With HSE06 + transition-state theory with a kT/h prefactor, we obtain for an ordinary Ge-Ge bond near the interface between GeO₂ and Ge(001) (model 2) (0.0 Å into the Ge from interface 1, total charge 0, reaction: Ge-Ge + HF → Ge-F + H-Ge) (remark: one path at one site in one model; may include a change elsewhere in the stack; the products have a lower arrangement; not checked against measurements) a base-10 logarithm of the reverse rate constant (s⁻¹) including zero-point energy at 125 °C of -0.9 and a base-10 logarithm of the reverse rate constant (s⁻¹) including zero-point energy at 400 °C of 5.0.

With HISS + transition-state theory with a kT/h prefactor, we obtain for near-interface trivalent germanium (two Ge back bonds, one O back bond), Al₂O₃ on Ge(001) (0.3 Å into the Ge from interface 2, the lower (001) face of Ge against Al2O3, total charge 0, reaction: Ge-H → bare Ge + H on a nearby anion) (remark: one path at one site in one model; the products have a lower arrangement; not checked against measurements) a base-10 logarithm of the reverse rate constant (s⁻¹) including zero-point energy at 125 °C of 9.4 and a base-10 logarithm of the reverse rate constant (s⁻¹) including zero-point energy at 400 °C of 11.1.

Calculations on a Ge_2Si≡Ge• centre near the interface of SiO₂ on relaxed Si₀.₂₅Ge₀.₇₅(001) (0.5 Å into the Si0.25Ge0.75 from interface 2, total charge 0, reaction: Ge• + H2O → Ge-OH + H) with HISS + transition-state theory with a kT/h prefactor (remark: one path at one site in one model; the bonds that change differ from those named; the released atom ends up bonded, not free; may include a change elsewhere in the stack; not checked against measurements) yield a base-10 logarithm of the reverse rate constant (s⁻¹) including zero-point energy at 125 °C of 1.1.

With r2SCAN + transition-state theory with a kT/h prefactor, we obtain for a near-interface V_O at the cation-terminated In₀.₅Ga₀.₅As(001)/Al₂O₃ interface (0.0 Å into the amorphous Al2O3 from interface 2, the lower cation-terminated (001) face of In0.5Ga0.5As against Al2O3, total charge +1, reaction: H in the O vacancy → the vacancy + H on a nearby anion) (remark: one path at one site in one model; the products have a lower arrangement; not checked against measurements) a base-10 logarithm of the reverse rate constant (s⁻¹) including zero-point energy at 125 °C of 7.0 and a base-10 logarithm of the reverse rate constant (s⁻¹) including zero-point energy at 400 °C of 9.6.

With HISS + transition-state theory with a kT/h prefactor, we obtain for a Si dangling bond (backed by one Ge, one O and one Si) near the interface of SiO2 on Si0.5Ge0.5(001) strained to Si (0.7 Å into the Si0.5Ge0.5 from interface 2, total charge -1, reaction: Si-H + H in a bond of the channel → bare Si + H2) (remark: one path at one site in one model; the bonds that change differ from those named; the products have a lower arrangement; the same calculation in HSE06 missed its lab check) a base-10 logarithm of the reverse rate constant (s⁻¹) including zero-point energy at 125 °C of 10.6 and a base-10 logarithm of the reverse rate constant (s⁻¹) including zero-point energy at 400 °C of 11.7.

With HSE06 + transition-state theory with a kT/h prefactor, we obtain for near-interface trivalent silicon (two Si back bonds, one O back bond), HfSiO₄ on Si(001) (0.7 Å into the Si from interface 1, the upper (001) face of Si against HfSiO4, total charge 0, reaction: among the atoms of Si• + HCl, a step that breaks O-Hf and O-H and forms Si-H and Si-Cl) (remark: one path at one site in one model; a more direct path may be much lower; not checked against measurements) a base-10 logarithm of the reverse rate constant (s⁻¹) including zero-point energy at 125 °C of -2.1 and a base-10 logarithm of the reverse rate constant (s⁻¹) including zero-point energy at 400 °C of 4.2.

With LC-ωPBE + transition-state theory with a kT/h prefactor, we obtain for an In dangling-bond defect (two In–P back bonds, one In–O) in the interfacial region of Al₂O₃ on In-terminated InP(001) (0.4 Å into the InP from interface 2, the lower cation-terminated (001) face of InP against Al2O3, total charge 0, reaction: In• + HCl → In-Cl + H) (remark: one path at one site in one model; the dangling bond's spin starts on another atom; the released atom ends up bonded, not free; may include a change elsewhere in the stack; not checked against measurements) a base-10 logarithm of the reverse rate constant (s⁻¹) including zero-point energy at 125 °C of -9.0 and a base-10 logarithm of the reverse rate constant (s⁻¹) including zero-point energy at 400 °C of 0.2.

Calculations on an O vacancy near the interface of orthorhombic Hf0.5Zr0.5O2(100) on amorphous SiO2 (1.8 Å into the amorphous SiO2 from interface 1, total charge 0, reaction: Si-Si + HF → Si-F + H-Si) with r2SCAN + transition-state theory with a kT/h prefactor (remark: one path at one site in one model; an end point may not be fully relaxed; may include a change elsewhere in the stack; the path dips below its end; the products have a lower arrangement; not checked against measurements) yield a base-10 logarithm of the reverse rate constant (s⁻¹) including zero-point energy at 125 °C of -7.6 and a base-10 logarithm of the reverse rate constant (s⁻¹) including zero-point energy at 400 °C of 1.0.